First-principles data

| compound | space group | system | theory | remark | result |
|---|---|---|---|---|---|
| 2H-molybdenum disulfide | - | complex formed by F replacing S and the H interstitial (F_{S}–H_{i}), 2H polytype, at the measured lattice, charge -1, Cs symmetry, local vibrational mode: the highest of 4 | r²SCAN | - | kinetic energy distribution (KED) fraction for the H atom in the defect 0.99; polar angle θ of the displacement relative to c (defect H) 13 deg |
| fluorinated monoclinic HfO2 (001) bearing 7.6 bridge-bonded F/nm², then modified by 0.9/nm² substitutions of 2 F for an O | - | recoil ejection of HfF4 from the surface, outward-normal kick to the whole HfF4 group incl. shared ligands, 3 Hf-O and 3 F-Hf bonds to the surface, Hf 1.70 Å below the highest atom, 1.06 nm² cell, 0 K, one trajectory, 12.74 eV recoil | r²SCAN molecular dynamics | may be off, as the trajectory didn't conserve energy well | magnetization integrated over the atomic spheres of the HfF4 at 193.33 fs 0.00 μB; magnetization integrated over the atomic spheres of the HfF4 at 234.68 fs 0.00 μB |
| aqueous oxidation of the Ge-Ge bond of GeH-Ge at a corner of a ten-atom cage cut from germanium and capped with H, as on a (111) face (a cluster model of germanium) by HO2⁻ | - | 3 extra explicit H2O, [etchant] = 1 M, multistep oxidation pathway | PBE0-D3(BJ)/SMD//B3LYP-D4 | this method missed its lab check | complexation free energy at 25 °C (reactant complex minus separated reactants) 17.5 kJ/mol; free energy of the intermediate before bond cleavage with respect to the isolated reactants at 25 °C 101.1 kJ/mol; Gibbs free energy of TS2 (Ge–O formation, Ge–Ge and O–O cleavage, H transfer) relative to the separated reactants at 25 °C 108.7 kJ/mol; free energy of the product complex with respect to the isolated reactants at 25 °C -278.9 kJ/mol |
| α-cristobalite SiO2(101) with a single-silanol density of 4.9 nm⁻² | - | loss peak (mostly the bend of OH bonded to Si) in the infrared difference spectrum (after less before, reacting groups only, field normal to the surface, 20 cm-1 line width) of the step Si-O-H* + HfCl4 → Si-O-HfCl3* + HCl (earlier: SiCl4 binds at O-H and loses Cl as HCl, then H2O replaces the grafted group's Cl with OH, releasing HCl (three times)), slab model with a cell area of 1.6 nm² | r²SCAN+rVV10 | not checked against measurements; the product may have lower forms | decrease in IR intensity per cell (single-line equivalent, matched by peak height) 22 km/mol |
| 4H-silicon carbide | - | Be replacing C (BeC), 4H polytype, charge -1, spin 1/2, on the quasi-cubic site of C, about Cs symmetry, nucleus: C with 4 Si at 1.88 to 1.92 Å, 3.08 Å from the atom with the most spin, mean of 2 alike | r²SCAN on HSE06 geometries | - | Voronoi atomic spin population ρ 0.081 electrons |
| β-silicon nitride | - | complex formed by Mg replacing Si and the H interstitial (Mg_{Si}–H_{i}), total magnetic moment 1 μB for q = -2 and 0 μB for q = -3 | DD-r²SCAN | one charge is never the lowest (negative U); it has rearranged away from the named sites; the pair isn't bound at some charges; one vibration describes it poorly; such barriers missed their lab check, and real ones can be far lower | classical electron capture barrier at charge -2 from the configuration coordinate diagram 0.40 eV; Marcus electron-capture barrier, q = -2 0.05 eV; hole capture barrier from Marcus theory (initial charge state -3) 0.59 eV |
| theta-alumina | - | complex formed by N replacing O and an Al vacancy (NO–VAl), q = +4, 3-coordinate O site, point group Cs | RPBE at r²SCAN's lattice | the structure may be metastable in r2SCAN | average distance between the defect N and its 3 neighbouring O atoms in a supercell of 100 lattice sites sampled at a single k-point 1.263 Å |
| a-InGaZnO4 | - | In atom (bonded to 6 O; 3.92 Å from the defect) at an O vacancy (charge +2; the missing O was bonded to 2 Ga and 1 Zn; nearest metals Zn at 2.1 Å, Ga at 2.4 Å, Zn at 2.9 Å, Ga at 2.9 Å and In at 3.1 Å) | r²SCAN | such values missed their lab check, which had only other elements; a learned potential made the glass | ¹¹⁵In quadrupolar coupling constant C_Q 171 MHz; η_Q 0.79 |
| C_O-F complex near the a-SiO2/a-InGaZnO4 interface | - | a-InGaZnO4 side of interface 1, d = 4.0 Å | HSE06 | one site in one model; shallow levels aren't counted; includes a wider rearrangement of the stack | Fermi-level-independent charge state in the band gap of amorphous InGaZnO4 5 e |
| free-standing wz-AlN(0001) (bulk space group P6_3mc, thickness of 6 cation layers) | - | 2×2 cell, with 1 × (F⁻ added on the positive face and H⁺ added on the negative face) per 33 Å² cell, faces named by its polarization as cut | one-shot HSE06 on r²SCAN+rVV10 orbitals and geometries | not checked against measurements; the film left that phase as it relaxed, and what it became depends on the search; sensitive to the arrangement of H; the k-mesh can miss a band edge | ionisation energy of the positively polarised face 8.34 eV; ionisation energy at the polarisation's negative face 4.51 eV; electron affinity χ of the positively poled surface 5.06 eV; E_ea (negatively polarised face) 1.24 eV; computed band-gap energy (counting any surface states) 3.3 eV |
| ditungsten carbide | P-31m | Na replacing W (NaW), chemical potentials bounded by the elemental phases or spontaneous vacancy formation, competing compounds not considered | r²SCAN | not checked against measurements | heat of solution of bulk sodium at the W-rich limit 1.58 eV; heat of solution of bulk sodium at the C-rich limit 1.54 eV |
| silicon | - | complex formed by a substitutional Ga atom and a substitutional S atom (GaSi–SSi), S = 1/2 center, net charge 0, symmetry ~C3v | PBEsol on HSE06 geometries | probably depends on the cell's size | N↑ − N↓ summed over all Ga atoms 0.02 electrons; N↑ − N↓ summed over all S atoms 0.04 electrons; N↑ − N↓ summed over all Si atoms 0.93 electrons |
| TS2 (Si–Ge hydrolysis by H2O, SiGe model cluster SiH2(GeH3)-GeH3, aqueous phase) | - | 6 further explicit waters, in pure water, associative path; at this point: Si-Ge breaks | B3LYP-D4/C-PCM | - | Si(central)–Ge(leaving) bond length 3.146 Å; magnitude of the imaginary frequency ν‡ 44 cm⁻¹ |
| bare TiN(100) | - | C atom (in C5H9O2; bonded to 3 H and C; one of 3 alike) of reacted tBuCOOH (split into C5H9O2 (on Ti) and H (on Ti)), coverage 0.86 per nm² | r²SCAN ΔSCF on r²SCAN+rVV10 geometries | not checked against measurements; other products may be lower; the hole is probably overscreened in this small cell; a charge-transfer final state, so the main line may lie higher | core-level C 1s binding-energy shift (relative to C bonded to 3 H and C in gaseous tBuCOOH, a mean over 3 such atoms, after adding the adsorbate-free surface's work function) -2.08 eV; final-state (screening) part of the C 1s shift (relative to C bonded to 3 H and C in gaseous tBuCOOH, a mean over 3 such atoms, after adding the adsorbate-free surface's work function) -1.23 eV |
| In on Si's site near the interface of pseudomorphic Si0.75Ge0.25 on Si(001) | - | 2.1 Å into the Si0.75Ge0.25 from interface 1, at a site bonded to 4 Si | HSE06 | one site in one model | spin-only total magnetic moment of the supercell, charge state -1 0.00 μB; shortest interatomic distance from the In atom to a bonded neighbour, Si, charge state -1 2.515 Å; intrinsic atomic orbital charge, In atom, q = -1 -0.10 e |
| reaction (Cp)* → cyclo[CCHCHCHCH]* + H* on Mo/Si-terminated tetragonal MoSi2(110) | - | - | rev-vdW-DF2 | not checked against measurements | ΔE_r (each adsorbed species calculated separately) -0.03 eV |